a-HfO2 (6.7 OH/nm²) bearing O-MoOF3* from O-H* + MoOF4 → O-MoOF3* + HF, reaction MoOF3* + H2 → MoHF3(OH)*, surface cell area 1.19 nm², p = 10 Pa by transition-state theory on ωB97M-V//r2SCAN+rVV10 (remark: not checked against measurements; one patch of a glass that a learned potential made; the precursor's own reaction is doubtful; the product can fall back, so it assumes a further step that takes 1 s; with estimated vibrations) => log10(r_net / s⁻¹) per site at 150 °C, competing reactions neglected -21.3, log10(r_net / s⁻¹) per site at 250 °C, competing reactions neglected -16.6, log10(r_net / s⁻¹) per site at 350 °C, competing reactions neglected -15.2, log10(r_net / s⁻¹) per site at 450 °C, competing reactions neglected -14.5
hydroxylated monoclinic ZrO2(-111), with 4.5 bridging OH per nm², reaction O-H* + Ru(C6H6)(chd) → O-Ru(chd)(C6H6·H)* (Ru(C6H6)(chd) = (benzene)(1,3-cyclohexadiene)ruthenium), 1.33 nm² cell, gas at 10 Pa by transition-state theory on HSE06-D3(BJ)//r2SCAN+rVV10 (remark: r2SCAN+rVV10 missed its lab check on sticking probabilities; a higher saddle may lie on the way; a lower path may exist; the product can fall back, so it assumes a further step that takes 1 s; with estimated vibrations) => log10(r_net / s⁻¹) per site at 150 °C, competing reactions neglected -18.1, log10(r_net / s⁻¹) per site at 250 °C, competing reactions neglected -17.5, log10(r_net / s⁻¹) per site at 350 °C, competing reactions neglected -17.1, log10(r_net / s⁻¹) per site at 450 °C, competing reactions neglected -16.8
(101)-oriented α-cristobalite SiO2 capped with 4.9 Cl atoms per nm² of surface, reaction RuCp2 → Ru(C5H5)* + C5H5* (opening one of the surface's Si-O bonds; RuCp2 = bis(cyclopentadienyl)ruthenium), surface cell area 1.63 nm², p = 10 Pa by transition-state theory on ωB97M-V//r2SCAN+rVV10 (remark: r2SCAN+rVV10 missed its lab check on sticking probabilities; other bonds change too; the product can fall back, so it assumes a further step that takes 1 s; with estimated vibrations) => log10(r_net / s⁻¹) per site at 150 °C, competing reactions neglected -74.8, log10(r_net / s⁻¹) per site at 250 °C, competing reactions neglected -62.8, log10(r_net / s⁻¹) per site at 350 °C, competing reactions neglected -54.7, log10(r_net / s⁻¹) per site at 450 °C, competing reactions neglected -48.8
amorphous Al2O3 with 7.2 OH per 100 Å² of surface, reaction [C5H7O2]* + WCl5 → Cl* + [C5H7O2]WCl4* at a full inhibitor layer of acetylacetone (enol) (bound by Hacac + OH* → C5H7O2* + H2O; 3.6 per nm²), less one molecule per cell,, surface cell area 1.11 nm², p = 10 Pa by transition-state theory on r2SCAN+rVV10 (remark: not checked against measurements; a surface atom is drawn up, over an unknown barrier; from a constrained structure, not a true saddle; includes a rearrangement of the surface; one patch of a glass that a learned potential made; the product can fall back, so it assumes a further step that takes 1 s; the slab has a lower form; with estimated vibrations) => log10(r_net / s⁻¹) per site at 250 °C, competing reactions neglected -0.4, log10(r_net / s⁻¹) per site at 400 °C, competing reactions neglected -3.5, log10(r_net / s⁻¹) per site at 550 °C, competing reactions neglected -5.4
Ru (0001), bare, reaction [C5H14NSi]* + Ru(acac)3 → acac* + [C5H14NSi]Ru(acac)2* (Ru(acac)3 = tris(acetylacetonato)ruthenium) at a full inhibitor layer of (dimethylamino)trimethylsilane (bound by SiMe3(NMe2) → SiC5H14N* + ½ H2; 1.9 per nm²), surface cell area 1.57 nm², p = 10 Pa by transition-state theory on rev-vdW-DF2//r2SCAN+rVV10 (remark: not checked against measurements; from a constrained structure, not a true saddle; the final products' energy is unknown; with estimated vibrations) => log10(r_net / s⁻¹) per site at 150 °C, competing reactions neglected -43.3, log10(r_net / s⁻¹) per site at 250 °C, competing reactions neglected -36.4, log10(r_net / s⁻¹) per site at 350 °C, competing reactions neglected -31.7
W (110), bare, reaction C3H4F3S* → C3H4F3* + S* at a full inhibitor layer of CF3C2H4SH (bound by CF3C2H4SH → C3H4SF3* + ½ H2; 6.1 per nm²), supercell area of 1.48 nm² by transition-state theory on r2SCAN+rVV10 (remark: this method missed its lab check on layers' densities and losses; the loss may only thin the layer; the product can fall back, so it assumes a further step that takes 1 s; the products may lie far above their lowest places; the top and products are at different molecules of the layer; with estimated vibrations) => log10(r_net / s⁻¹) per site at 150 °C, competing reactions neglected 5.8, log10(r_net / s⁻¹) per site at 250 °C, competing reactions neglected 4.6, log10(r_net / s⁻¹) per site at 350 °C, competing reactions neglected 3.8, log10(r_net / s⁻¹) per site at 450 °C, competing reactions neglected 3.2
wurtzite CoO(0001) with 5.7 bridging OH per nm² (a model of cobalt's native oxide), reaction O-[C6H11]* + MoCl5 → O-MoCl4* + [C6H11]Cl* at a full inhibitor layer of 3-hexyne (bound by hexyne + H* → C6H11*; 2.8 per nm²), 1.40 nm² cell, gas at 10 Pa by transition-state theory on rev-vdW-DF2//r2SCAN+rVV10 (remark: not checked against measurements; a higher saddle may lie on the way; a product has no bond to the surface, and might desorb; a surface atom is drawn up, over an unknown barrier; an unconfirmed saddle; its electronic state is in doubt; other bonds change too; the adsorbed precursor is ionized, so this holds only at about one per cell; this method nearly closes the oxide's gap; with estimated vibrations) => log10(r_net / s⁻¹) per site at 250 °C, competing reactions neglected -17.2, log10(r_net / s⁻¹) per site at 400 °C, competing reactions neglected -13.5, log10(r_net / s⁻¹) per site at 550 °C, competing reactions neglected -11.1
amorphous InGaZnO4 with 6.9 OH per 100 Å² of surface, reaction MoOCl4 → MoOCl3* + Cl*, surface cell area 1.16 nm², p = 10 Pa by transition-state theory on ωB97M-V//r2SCAN+rVV10 (remark: r2SCAN+rVV10 missed its lab check on sticking probabilities; a higher saddle may lie on the way; includes a rearrangement of the surface; one patch of a glass that a learned potential made; other bonds change too; the adsorbed molecule has a nearly broken bond; the product can fall back, so it assumes a further step that takes 1 s; the product may have a lower form; the slab has a lower form) => log10(r_net / s⁻¹) per site at 150 °C, competing reactions neglected -3.9, log10(r_net / s⁻¹) per site at 250 °C, competing reactions neglected -3.3, log10(r_net / s⁻¹) per site at 350 °C, competing reactions neglected -2.8, log10(r_net / s⁻¹) per site at 450 °C, competing reactions neglected -2.4
CoSi2(111) (bare, Si-Co-Si termination), reaction MoCl5 → MoCl4* + Cl* at a full inhibitor layer of aniline (bound by aniline → C6H6N* + H*; 3.6 per nm²), surface cell area 1.10 nm², p = 10 Pa by transition-state theory on rev-vdW-DF2//r2SCAN+rVV10 (remark: not checked against measurements; an unconfirmed saddle; the adsorbed precursor is ionized, so this holds only at about one per cell; the product can fall back, so it assumes a further step that takes 1 s; with estimated vibrations) => log10(r_net / s⁻¹) per site at 250 °C, competing reactions neglected -1.0, log10(r_net / s⁻¹) per site at 400 °C, competing reactions neglected -4.0, log10(r_net / s⁻¹) per site at 550 °C, competing reactions neglected -5.9
Si(100)-(2×1), with one H on each dimer atom, carrying the product of Si-H* + Ru(tmm)(CO)3 → Si-Ru(CO)3(tmm·H)*, reaction Ru(CO)3(tmm·H)* + H2 → Ru(CO)2(tmm·H)(H2)* + CO, surface cell area 1.18 nm², p = 10 Pa by transition-state theory on optB88-vdW//r2SCAN+rVV10 (remark: not checked against measurements; from a constrained structure, not a true saddle; the precursor's own reaction is doubtful; with estimated vibrations) => log10(r_net / s⁻¹) per site at 150 °C, competing reactions neglected -12.2, log10(r_net / s⁻¹) per site at 250 °C, competing reactions neglected -9.2, log10(r_net / s⁻¹) per site at 350 °C, competing reactions neglected -7.2, log10(r_net / s⁻¹) per site at 450 °C, competing reactions neglected -5.7
OH-terminated disordered RuO2 layer on Ru(0001) at 3.8 OH/nm², modelling native ruthenium oxide, reaction Ru(tmm)(CO)3 → Ru(tmm)(CO)2* + CO (Ru(tmm)(CO)3 = tricarbonyl(trimethylenemethane)ruthenium) at a full inhibitor layer of acetylacetone (enol) (bound by Hacac + OH* → C5H7O2* + H2O; 2.5 per nm²), surface cell area 1.57 nm², p = 10 Pa by transition-state theory on optB88-vdW//r2SCAN+rVV10 (remark: not checked against measurements; from a constrained structure, not a true saddle; its electronic state is in doubt; one patch of a glass that a learned potential made; the constraint may raise the top; the true top may be higher; with estimated vibrations) => log10(r_net / s⁻¹) per site at 150 °C, competing reactions neglected -7.7, log10(r_net / s⁻¹) per site at 250 °C, competing reactions neglected -6.3, log10(r_net / s⁻¹) per site at 350 °C, competing reactions neglected -5.4
model native oxide of W: a-WO3, 4.1 OH nm⁻², reaction [C2H3O2]* + MoCl5 → Cl* + [C2H3O2]MoCl4 at a full inhibitor layer of acetic acid (bound by AcOH + OH* → C2H3O2* + H2O; 3.4 per nm²), surface cell area 1.46 nm², p = 10 Pa by transition-state theory on r2SCAN+rVV10 (remark: not checked against measurements; from a constrained structure, not a true saddle; one patch of a glass that a learned potential made; with estimated vibrations) => log10(r_net / s⁻¹) per site at 250 °C, competing reactions neglected -9.0, log10(r_net / s⁻¹) per site at 400 °C, competing reactions neglected -7.3, log10(r_net / s⁻¹) per site at 550 °C, competing reactions neglected -6.2
Cu (111), bare, reaction Ru(EtCp)2 → C14H17Ru* + H* (by C-H scission; Ru(EtCp)2 = bis(ethylcyclopentadienyl)ruthenium) at a full inhibitor layer of thiophene (bound by thiophene → C4H3S* + ½ H2; 4.7 per nm²), surface cell area 1.48 nm², p = 10 Pa by transition-state theory on optB88-vdW//r2SCAN+rVV10 (remark: not checked against measurements; a higher saddle may lie on the way; an unconfirmed saddle; assumes that the H is carried off; the inhibitors move aside, over an unknown barrier; with estimated vibrations) => log10(r_net / s⁻¹) per site at 150 °C, competing reactions neglected -23.5, log10(r_net / s⁻¹) per site at 250 °C, competing reactions neglected -19.1, log10(r_net / s⁻¹) per site at 350 °C, competing reactions neglected -16.1
Mo (110), bare, reaction Mo(CO)6 → Mo(CO)5* + CO* at a full inhibitor layer of butyltrihydroxysilane (bound by Si(nBu)(OH)3 → SiC4H11O3* + ½ H2; 5.2 per nm²), less one molecule per cell,, surface cell area 1.54 nm², p = 10 Pa by transition-state theory on optB88-vdW//r2SCAN+rVV10 (remark: not checked against measurements; from a constrained structure, not a true saddle; the final products' energy is unknown; the reference layer relaxed to a lower form; with estimated vibrations) => log10(r_net / s⁻¹) per site at 150 °C, competing reactions neglected -50.4, log10(r_net / s⁻¹) per site at 250 °C, competing reactions neglected -41.5, log10(r_net / s⁻¹) per site at 350 °C, competing reactions neglected -35.4
clean TiN(100), reaction Co(CO)3(NO) → Co(CO)2(NO)* + CO*, surface cell area 1.16 nm², p = 10 Pa by transition-state theory on rev-vdW-DF2//r2SCAN+rVV10 (remark: this method missed its lab check on sticking probabilities; a structure isn't fully relaxed; from a constrained structure, not a true saddle; its electronic state is in doubt; the adsorbed molecule has a nearly broken bond; the product can fall back, so it assumes a further step that takes 1 s; with estimated vibrations) => log10(r_net / s⁻¹) per site at 150 °C, competing reactions neglected 0.2, log10(r_net / s⁻¹) per site at 250 °C, competing reactions neglected 0.3, log10(r_net / s⁻¹) per site at 350 °C, competing reactions neglected -0.4, log10(r_net / s⁻¹) per site at 450 °C, competing reactions neglected -2.4
Ir (111), bare, reaction [C4H9S]* + HfCl4 → Cl* + [C4H9S]HfCl3 at a full inhibitor layer of butanethiol (bound by BuSH → C4H9S* + ½ H2; 5.7 per nm²), surface cell area 1.59 nm², p = 10 Pa by transition-state theory on r2SCAN+rVV10 (remark: not checked against measurements; from a constrained structure, not a true saddle; the top may be a constrained point on the way into the layer; with estimated vibrations) => log10(r_net / s⁻¹) per site at 150 °C, competing reactions neglected -29.5, log10(r_net / s⁻¹) per site at 250 °C, competing reactions neglected -23.8, log10(r_net / s⁻¹) per site at 350 °C, competing reactions neglected -20.0
hydroxylated hexagonal La2O3(0001), with 10.0 OH per nm², reaction O-H* + Ru(tmm)(CO)3 → O-Ru(CO)3(tmm·H)* (Ru(tmm)(CO)3 = tricarbonyl(trimethylenemethane)ruthenium), 1.20 nm² cell, gas at 10 Pa by transition-state theory on r2SCAN+rVV10 (remark: this method missed its lab check on sticking probabilities; includes a rearrangement of the surface; the product can fall back, so it assumes a further step that takes 1 s; the saddle may be that of another motion; the slab has a lower form; the surface has many forms, and lower ones may exist; with estimated vibrations) => log10(r_net / s⁻¹) per site at 150 °C, competing reactions neglected -11.6, log10(r_net / s⁻¹) per site at 250 °C, competing reactions neglected -12.3, log10(r_net / s⁻¹) per site at 350 °C, competing reactions neglected -12.7, log10(r_net / s⁻¹) per site at 450 °C, competing reactions neglected -13.0
hydroxylated wurtzite ZnO(0001), with 5.6 bridging OH per nm², reaction O-H* + MoF6 → O-MoF5* + HF (with that O pulled off the surface in the product's settled form), 1.08 nm² cell, gas at 10 Pa by transition-state theory on optB88-vdW//r2SCAN+rVV10 (remark: r2SCAN+rVV10 missed its lab check on sticking probabilities; includes a rearrangement of the surface; the polar slab has an unscreened field; the saddle may be that of another motion) => log10(r_net / s⁻¹) per site at 150 °C, competing reactions neglected 4.0, log10(r_net / s⁻¹) per site at 250 °C, competing reactions neglected 4.2, log10(r_net / s⁻¹) per site at 350 °C, competing reactions neglected 4.2, log10(r_net / s⁻¹) per site at 450 °C, competing reactions neglected 4.1
amorphous Si3N4 with surface densities of 4.3 NH2 and 4.3 NH per nm², reaction N-H* + MoCp2H2 → N-MoH2(C5H5)* + CpH (MoCp2H2 = bis(cyclopentadienyl)dihydridomolybdenum) at a full inhibitor layer of acetic acid (bound by AcOH + NH2* → C2H3O2* + NH3; 4.3 per nm²), surface cell area 1.16 nm², p = 10 Pa by transition-state theory on HSE06-D3(BJ)//r2SCAN+rVV10 (remark: not checked against measurements; from a constrained structure, not a true saddle; its edge-sharing tetrahedra may be unusually reactive; one patch of a glass that a learned potential made; other bonds change too; the slab has a lower form; with estimated vibrations) => log10(r_net / s⁻¹) per site at 150 °C, competing reactions neglected -34.2, log10(r_net / s⁻¹) per site at 250 °C, competing reactions neglected -28.0, log10(r_net / s⁻¹) per site at 350 °C, competing reactions neglected -23.7
Cu2O(100) with 5.6 bridging OH per nm² (a model of copper's native oxide), carrying the product of Ru(cymene)(chd) → C16H21Ru* + H* (by C-H scission, and then H2O leaves to the gas, taking the surface's OH with it), reaction Ru(cymene)(C6H7)* + H2 → RuH(C6H7)(cymene·H)*, surface cell area 1.43 nm², p = 10 Pa by transition-state theory on optB88-vdW//r2SCAN+rVV10 (remark: not checked against measurements; a lower path may exist; the precursor's own reaction is doubtful; the product can fall back, so it assumes a further step that takes 1 s; with estimated vibrations) => log10(r_net / s⁻¹) per site at 150 °C, competing reactions neglected -22.2, log10(r_net / s⁻¹) per site at 250 °C, competing reactions neglected -19.9, log10(r_net / s⁻¹) per site at 350 °C, competing reactions neglected -18.4, log10(r_net / s⁻¹) per site at 450 °C, competing reactions neglected -17.2
Pt (111), bare, reaction Hf(NMe2)4 → C8H23HfN4* + H* (by C-H scission; Hf(NMe2)4 = tetrakis(dimethylamido)hafnium) at a full inhibitor layer of butanal (bound by butanal → C4H7O* + ½ H2; 5.4 per nm²), less one molecule per cell,, surface cell area 1.67 nm², p = 10 Pa by transition-state theory on optB88-vdW//r2SCAN+rVV10 (remark: not checked against measurements; a product has no bond to the surface, and might desorb; assumes that the H is carried off; the reference layer relaxed to a lower form; with estimated vibrations) => log10(r_net / s⁻¹) per site at 150 °C, competing reactions neglected -6.4, log10(r_net / s⁻¹) per site at 250 °C, competing reactions neglected -6.3, log10(r_net / s⁻¹) per site at 350 °C, competing reactions neglected -6.3
bare NiSi(010), in the setting Pnma, whose b is the shortest axis, reaction MoO2Cl2 → MoOCl2* + O* at a full inhibitor layer of butanethiol (bound by BuSH → C4H9S* + H*; 4.4 per nm²), less one molecule per cell,, 1.13 nm² cell, gas at 10 Pa by transition-state theory on optB88-vdW//r2SCAN+rVV10 (remark: not checked against measurements; from a constrained structure, not a true saddle; the rate leaves out the wait in a deeper state, so may be far too fast; the reference layer relaxed to a lower form; the slab has a lower form; the top may be a constrained point on the way into the layer; with estimated vibrations) => log10(r_net / s⁻¹) per site at 250 °C, competing reactions neglected 1.8, log10(r_net / s⁻¹) per site at 400 °C, competing reactions neglected 0.3, log10(r_net / s⁻¹) per site at 550 °C, competing reactions neglected -2.3